Simulation summary

Crystal	Symmetry	System	Method	Remark	Result
Mo substituting for Co at the coincidence interface of Si-terminated CoSi2(111) with Ru(0001)	-	Γ = 1/0.86 atoms/nm², 7:13 interface supercell, twisted by 5.2°, Ru lattice strained 2% and 2%	PBEsol	not checked against measurements; an idealized interface, with no sites tried inside the Ru	segregation energy from its most stable form, off the lattice sites beside an empty Co site, in bulk CoSi2 (negative if bound) (most stable site) -1.61 eV
Ru	#194	defect pair of interstitial nitrogen and off-center chlorine substituting for ruthenium, 96-site supercell, 4.41 Å apart, sharing 1 host neighbour, Cl beside 4 Ru, N beside 5 Ru	PBEsol on rescaled r2SCAN geometries	not checked against measurements; may include binding to the vacancy beside Cl; the interaction reaches far, so further shells and periodic images may matter; may not be converged with the k-mesh	binding energy Eb (positive values indicate an attractive interaction) 0.081 eV
c-boron nitride	-	substitutional Fe impurity at the B site (Fe_B), defect charge -1, spin moment 4 μB, concentration 1·10²⁰ cm⁻³, neglecting scattering by free electrons and holes	r2SCAN + T-matrix and Boltzmann transport	this method missed its lab check on dopants that give free carriers; the defect's scattering is probably a little low; leaves out scattering by the defect's spin or reorientation	mode-averaged phonon-defect scattering rate at 3 THz with only the interatomic force constants (IFCs) perturbed 0.18 ns⁻¹; mode-averaged phonon-defect scattering rate at 4 THz with only the interatomic force constants (IFCs) perturbed 0.62 ns⁻¹; mode-averaged phonon-defect scattering rate at 6 THz with only the interatomic force constants (IFCs) perturbed 4.2 ns⁻¹; mode-averaged phonon-defect scattering rate at 8 THz with only the interatomic force constants (IFCs) perturbed 26 ns⁻¹; mode-averaged phonon-defect scattering rate at 12 THz with only the interatomic force constants (IFCs) perturbed 210 ns⁻¹; mode-averaged phonon-defect scattering rate at 16 THz with only the interatomic force constants (IFCs) perturbed 140 ns⁻¹
bare β-Si3N4(0001)	-	reaction Ti(NMe2)4 → Ti(NMe2)3* + NMe2* (dissociative adsorption), 1.50 nm² surface cell	HSE06-D3(BJ)//r2SCAN+rVV10	-	computed E_LUMO − E_HOMO of the thin slab before the step (surface states counted) 3.77 eV; vacuum-referenced highest occupied level of the unreacted slab -6.76 eV; lowest unoccupied orbital energy of the unreacted slab on the vacuum scale -3.00 eV; computed band gap Eg of the thin slab with surface states at the transition-state geometry 1.72 eV
Nb(110) with a terrace Br coverage of 0.8 nm⁻²	-	etch step *NbBr2 + *Br → NbBr3(g) (the Nb is an adatom, and takes Br from the terrace), surface unit cell of 1.23 nm²	transition-state theory on rev-vdW-DF2//r2SCAN+rVV10	not checked against measurements; a higher saddle may lie on the way; the products lie above the transition state	log10[k(25 °C)/s⁻¹] for crossing the barrier 5.4; log10[k(250 °C)/s⁻¹] for crossing the barrier 8.4; log10[k(600 °C)/s⁻¹] for crossing the barrier 9.9
nickel monosilicide	Pnma	randomly distributed S_Si substitutional defects, 6.2 defects per 100 lattice sites, i.e. 12% of the Si sublattice, static lattice, directionally averaged	r2SCAN + Kubo-Greenwood on PBEsol geometries	-	ρ0 75.1 μΩ·cm; ρ_res/c (c = defect concentration) 12 μΩ cm per % of sites
α-cristobalite SiO2(101) slab terminated by 4.9 single Si–OH groups per nm² of surface	-	etch step (*O)SiF3 + HF(g) + H2O(g) → *OH + H2O(g) + SiF4(g) (HF breaking the last Si-O back bond, with H2O as the proton's relay), 1.63 nm² supercell	HSE06-D3(BJ)//r2SCAN+rVV10 with a CCSD(T) cluster correction	not checked against measurements	simultaneous adsorption energy of both reactant molecules (below zero when bound) -1.19 eV; ΔE (separated reactants → separated products) 0.08 eV; reaction energy from separated reactants to adsorbed products -0.98 eV; energy cost of releasing both volatile products from the surface into the gas phase 1.06 eV
amorphous phase of In-Ga-Zn-O with 1:3:6 cation stoichiometry	-	Zn atom (neighbours O at 1.98, 2.00 and 2.05 Å; H at 1.62 Å; nearest metal Zn at 3.00 Å; 1.62 Å from the defect) at an O vacancy with one H 2.9 Å away (charge -1; as H on metal; the missing O was bonded to 1 Ga and 2 Zn; the metals nearest to the vacant site are Ga at 1.5 Å, Zn at 1.7 Å, Zn at 1.8 Å, Zn at 2.7 Å and Ga at 3.3 Å)	r²SCAN	such values missed their lab check; a learned potential made the glass; metals trap two of the electrons, and in HSE06 such forms are almost never as stable as charge +1	⁶⁷Zn NMR quadrupolar coupling parameter C_Q 17.8 MHz; ηQ 0.45
Janus MoSSe homobilayer with atomic sequence S-Mo-Se-Se-Mo-S and stacking sequence AbA BcB from bottom to top	-	biaxially strained by +4%, stacking written from the bottom layer up, anion sites capitalized	r2SCAN+rVV10	not checked against measurements	vertical separation between the closest atomic planes of neighboring layers 3.235 Å; potential step (top vacuum minus bottom vacuum) -49.8 mV; in-plane rigid-layer mode frequency 18.5 cm^-1; rigid-layer compressional mode frequency 31.5 cm^-1; energy difference between the two topmost valence bands at K 55 meV; difference in mean electrostatic potential at the atomic sites (upper layer minus lower) -48.1 mV
bare Ti(0001)	-	C atom (in C3H7O; bonded to H, O and 2 C) of reacted iPrOH (split into C3H7O (on Ti) and H (on Ti)), coverage 0.84 per nm²	PBEsol ΔSCF on r2SCAN+rVV10 geometries	not checked against measurements; other products may be lower	core-level C 1s binding-energy shift (relative to C bonded to H, O and 2 C in gaseous iPrOH, after adding the adsorbate-free surface's work function) -1.08 eV
CaO	Fm-3m	in tension along [111], other stresses relaxed	r²SCAN	past the first instability in r2SCAN	bond distance r_Ca–O (bond with the largest elongation, ε_tensile = 35%) 2.705 Å; bond distance r_Ca–O (bond with the largest elongation, ε_tensile = 37.5%) 2.736 Å; bond distance r_Ca–O (bond with the largest elongation, ε_tensile = 40%) 2.768 Å; bond distance r_Ca–O (bond with the largest elongation, ε_tensile = 42.5%) 2.800 Å; bond distance r_Ca–O (bond with the largest elongation, ε_tensile = 45%) 2.834 Å; bond distance r_Ca–O (bond with the largest elongation, ε_tensile = 47.5%) 2.867 Å
hexagonal SiC (4H, P6₃mc) with 3.0×10²¹ Mn atoms/cm³ occupying 6.25% of the Si positions	-	ordered array of neutral impurities on quasi-cubic (k) sites, 4 nearest-neighbor C, pure host's r2SCAN lattice, local symmetry 3m, spin-orbit coupling neglected	TASK on r2SCAN geometries	not checked against measurements; another form is close in energy, and other methods may prefer it	computed centre of the lowest majority-spin Mn d defect level in the gap relative to the valence-band edge 1.22 eV; computed bottom of the lowest majority-spin Mn d level in the gap (above the valence band edge) 0.35 eV; computed upper edge of the lowest majority-spin Mn d gap state, relative to the VBM 1.93 eV; lowest majority-spin Mn-d gap level occupancy 54 %; share on Mn of the lowest majority-spin Mn d level in the gap 50 %
bixbyite In2O3	Ia-3	Ca on In's site, C2-symmetric In site, charge +1, no free-carrier scattering	HSE06 (partly with r2SCAN force constants) + T-matrix and Boltzmann transport	the same calculation in r2SCAN missed its lab check on dopants that give free carriers; the defect's scattering is probably a little low	defect concentration for a 10% reduction in lattice thermal conductivity at 300 K 6.9e+19 per cm³
dissociation of adsorbed MoBr2 into adsorbed MoBr and Br on Mo/Si-terminated tetragonal MoSi2(110)	-	-	rev-vdW-DF2	this method puts whole depositions too far uphill	energy change of the surface reaction, each species adsorbed on its own 0.61 eV
4H-carborundum	-	substitutional Ru impurity at the C site (Ru_C), 4H, C k site, neutral defect, directionally averaged	HSE06 (partly with r2SCAN force constants) + T-matrix and Boltzmann transport	the same calculation in r2SCAN missed its lab check; from a small supercell, whose images affect the defect strongly; rough, as it relaxed to another structure than r2SCAN's; that move may be an artifact of one k-point	κL at 300 K with 1 × 10¹⁷ defects/cm³ 466 W/m-K; phononic thermal conductivity at 300 K with 1 × 10¹⁸ defects per cubic centimeter 427 W/m-K; phonon contribution to the thermal conductivity at 300 K with 1 × 10¹⁹ defects per cm³ 306 W/m-K; κph (T = 300 K, N_def = 1 × 10²⁰ cm⁻³) 141 W/m-K
reaction Ti(CH3C(CH3)O)* → Ti* + CH3C(CH3)O* on Si/Ti-terminated C54-TiSi2(131) (axes a < b < c)	-	-	rev-vdW-DF2	this method puts whole depositions too far uphill	energy change of the surface reaction, each species adsorbed on its own 0.66 eV